Simulation summary

We ran LDA on substitutional tantalum on the tin site in hexagonal Ti3Sn (1-in-6 replacement) (remark: doubtful: it includes the strain energy of another functional's geometry) and found that its energy of substitution is 2.0 eV.
When the Mg2Cd3Se2Te3(100) surface (space group #44) (t_film = 8.9 Å) is calculated with HISS (remark: doubtful: the cells may differ in a second way, such as a distortion that only some of them made, so their differences needn't come from the stated change), the E_vac − E_CBM is 3.6 eV.